formula, symmetry, functional, result
K2PoCl6, "P21/c, No. 14", r2SCAN+rVV10, shortest Po–Cl bond length 2.60 Å; shortest K–Cl bond length 3.14 Å
C8H14O8, "P-1, No. 2", r2SCAN+rVV10, shortest H–O bond length 0.98 Å; shortest C–H bond length 1.09 Å; shortest C–O bond length 1.21 Å
Sr2MgIr3Sn4, P-4m2, r2SCAN, shortest Ir–Sn bond length 2.64 Å; shortest Mg–Sn bond length 2.77 Å; shortest Sr–Sn bond length 3.46 Å
In9Pt2Ba3, "Immm, No. 71", r2SCAN, shortest Pt–In bond length 2.75 Å; In–In nearest-neighbor distance 2.99 Å; shortest Ba–In bond length 3.49 Å
C11H11IN2O2, "P-1, No. 2", r2SCAN+rVV10, shortest C–I bond length 2.10 Å
PtPd2W, "P4mm, No. 99", r2SCAN, shortest W–Pd bond length 2.73 Å; shortest W–Pt bond length 2.73 Å; Pd–Pd nearest-neighbor distance 2.77 Å
SnSr2TeSe5, "Cmc21, No. 36", r2SCAN+rVV10, shortest Sn–Se bond length 2.57 Å; shortest Te–Se bond length 2.57 Å; shortest Sr–Se bond length 3.20 Å
AuCu2SiS4, "I-42m, No. 121", r2SCAN, shortest Si–S bond length 2.14 Å; shortest Cu–S bond length 2.29 Å; shortest Au–S bond length 2.48 Å